Compound & Symmetry & System & Functional & Remark & Result \\
\hline
UCdNAs & R-3m & - & LDA & doubtful: it includes the strain energy of another functional's geometry & formation energy per atom -0.8 eV atom⁻¹ \\
rhombohedral BaLiCuSi & R3m & using the BaPdCuSi cell parameters & PBEsol & - & ρ$_{ab}$ (phonon-limited, 300 K) 29.83 μΩ·cm; e-ph resistivity at room temperature (I ∥ c) 94.18 μΩ·cm; electron-phonon coupling strength λ 0.454; electronic mean free path ℓ at room temperature 6.039 nm \\
rhombohedral Sr$_{2}$PtPd$_{3}$ & R$\bar{3}$m & - & HSE06 & without LO-TO splitting & highest-frequency Γ mode without LO–TO splitting 208 cm^-1 \\
orthorhombic SbGa$_{2}$NAs$_{2}$ & Imm2 & - & LDA & - & lowest zone-centre optic mode frequency (negative when imaginary) 20.58 cm^-1 \\
Cd3STe2 & Imm2 & -3% biaxial strain in the (001) plane & PET-OMAD-S+D3(BJ) (machine-learned potential) & without LO-TO splitting & highest-frequency Γ mode without LO–TO splitting 282 cm^-1 \\
B19 TiPt & Pmma & - & PBEsol & - & formation energy per atom -1.0 eV atom⁻¹ \\
orthorhombic BiGaTe$_{3}$ & Cmc2$_{1}$ & - & HSE06+D3(BJ) & - & calculated band-gap energy 1.3 eV \\
monoclinic Sn$_{2}$Ge$_{2}$S$_{3}$Se & Cm & - & SevenNet-l3i5 (machine-learned potential) & doubtful: it relaxed to a cell whose proportions differ from the given one's by over 8% & volume per atom 25 Å³/atom \\